Simulation summary

Compound & Symmetry & Method & Mean local plus induced spin moment per Ru atom [μB] \\
\hline
tetragonal Cs2RuCl4F2 & I4/mmm & r2SCAN+rVV10 & 2 \\